With PBEsol, we obtain for TiAs (space group P$\bar{6}$m2) an average volume per atom of 17.0 Å3/atom. Calculations on FeAl2 (space group Fddd) with B3PW91 yield an average volume per atom of 12.4 Å3/atom.